Computed values

At the DD-PBE0 on HSE06 geometries level, the fluorine-zinc pair (F_i–Zn_Si) in c-Si (charge +1, spin 1, about Cs symmetry, nucleus: Si with 4 Si at 2.34 to 2.36 Å, 5.76 Å from the atom with the most spin) (remark: the ground state is unsure; not fully relaxed; sensitive to the k-mesh; the isotropic part lacks core polarization) shows an isotropic hyperfine interaction with the ²⁹Si nucleus of -2.97 MHz and an anisotropic ²⁹Si hyperfine constant b (A∥ = a + 2b) of -0.86 MHz. According to DD-PBE0 on HSE06 geometries, a substitutional tungsten impurity at the silicon site (W_Si) in 4H-SiC (P6_3mc, hexagonal) (4H polytype, charge +1, spin 1/2, on the quasi-cubic site of Si, about Cs symmetry, nucleus: Si with 4 C at 1.88 to 1.89 Å, 3.18 Å from the atom with the most spin) (remark: the isotropic part lacks core polarization) has an isotropic hyperfine interaction with the ²⁹Si nucleus of -62.1 MHz and an anisotropic ²⁹Si hyperfine constant b (A∥ = a + 2b) of -4.23 MHz. At the DD-PBE0 on HSE06 geometries level, the hydrogen-zirconium pair (H_i–Zr_Si) in alpha-quartz SiO2 (P3_221, trigonal) (charge 0, spin 1/2, about C1 symmetry, nucleus: Si with 4 O at 1.61 to 1.67 Å, 3.14 Å from the atom with the most spin) (remark: this charge is never the stable one; the isotropic part lacks core polarization) shows an isotropic hyperfine interaction with the ²⁹Si nucleus of -3.82 MHz and an anisotropic ²⁹Si hyperfine constant b (A∥ = a + 2b) of -3.76 MHz. At the r2SCAN on HSE06 geometries level, the carbon-boron pair (C_Si–B_Si) in beta-Si3N4 (charge +1, spin 1, about Cs symmetry, nucleus: Si with 4 N at 1.73 to 1.75 Å, 3.15 Å from the atom with the most spin, mean of 2 alike) (remark: the isotropic part lacks core polarization) shows an isotropic hyperfine interaction with the ²⁹Si nucleus of 3.74 MHz and an anisotropic ²⁹Si hyperfine constant b (A∥ = a + 2b) of -0.51 MHz.